{"compound": "CuIrNa2H6", "space_group": "P-3m1, no. 164", "system": "193Ir Mössbauer parameters", "method": "r²SCAN", "quadrupolar splitting for Ir [mm/s]": 0.42, "EFG tensor eigenvalue Vzz for Ir [×10²¹ V/m²]": 2.73, "ηQ(Ir)": 0.00}
{"compound": "TlAu2Li5", "space_group": "I4/mmm, no. 139", "system": "197Au Mössbauer parameters", "method": "r²SCAN", "quadrupolar splitting for Au [mm/s]": 0.77, "EFG tensor eigenvalue Vzz for Au [×10²¹ V/m²]": 7.26, "ηQ(Au)": 0.00}
{"compound": "InIrCoTi", "space_group": "F-43m, no. 216", "system": "193Ir Mössbauer parameters", "method": "r²SCAN", "quadrupolar splitting for Ir [mm/s]": -0.12, "EFG tensor eigenvalue Vzz for Ir [×10²¹ V/m²]": -0.77, "ηQ(Ir)": 0.00}
{"compound": "AuPt2Ba2", "space_group": "Immm, no. 71", "system": "197Au Mössbauer parameters", "method": "r²SCAN", "quadrupolar splitting for Au [mm/s]": -4.39, "EFG tensor eigenvalue Vzz for Au [×10²¹ V/m²]": -37.6, "ηQ(Au)": 0.80}